Crystal & Case & Theory & Remark & ΔBE(Hf 4f7/2) vs. the substrate peak [eV] & Hf 4f7/2 initial-state shift vs. the substrate line [eV] & Hf 4f7/2 final-state shift vs. the substrate line [eV] \\
\hline
bare monoclinic HfO2(-111) & surface Hf atom (bonded to 6 O, and to F of the adsorbate; 1.3 Å below the adsorbate-free surface's top heavy atom; one of 2 alike) beside intact adsorbed WF6, coverage 0.76 per nm² & r2SCAN ΔSCF on r2SCAN+rVV10 geometries & its lab check passed, but had no case like this; at best metastable, as a reacted form is lower; less sure for a transition metal in a compound & 0.16 & 0.03 & 0.13 \\